DFT results

Zn2GeS4 in #121 | DFT-r2SCAN | mean Bader basin volume (Zn): 13.2 Å³ | mean Bader basin volume (Ge): 12.8 Å³ | mean Bader basin volume (S): 27.4 Å³
Cs2SiTe4 in #12 | r2SCAN+rVV10 | shear modulus: 5.3 GPa | Young's modulus: 14.2 GPa | Poisson ratio: 0.32 | density: 4.44 g/cm³ | hydrostatic bulk modulus: 13.3 GPa | universal anisotropy index: 3.7
GdY3Fe4O12 in #6 | r2SCAN+U | net magnetic moment: 0.35 μB per atom
LaRh2Ge in #63 | DFT-r2SCAN | absorption of a small sphere in water (400 to 700 nm): 13 μm²/μm³ | absorption of a small sphere in water (700 to 1350 nm): 4.8 μm²/μm³
GdRu2Al10 in #63 | DFT-r2SCAN | log moment slope with log volume: 0.11 | hydrostatic bulk modulus: 122 GPa
Sr2NpO4 in #55 | DFT-r2SCAN | formation energy: -3.31 eV per atom
Ti4GeSi in P4/mcc | DFT-r2SCAN | mean Bader basin volume (Ti): 13.4 Å³ | mean Bader basin volume (Ge): 20.7 Å³ | mean Bader basin volume (Si): 20.4 Å³
Y8As3S4 in C2/m | DFT-r2SCAN | band centre from the Fermi level (filled shells, S 3p): -5.26 eV